DFT results

Task: estimate the HSE06 result for sodium incorporated on the silicon sublattice (NaSi) in tetragonal dihafnium silicide in No. 140 (site fraction 1/8).
Answer: substitution energy E$_{sub}$ 5.66 eV

Q: What does PBEsol give for the (010) monoclinic Al1 Ga1 N4 Sc2 surface in No. 12 (slab thickness = 7.7 Å)?
A: The surface energy is 2.62 J m-2.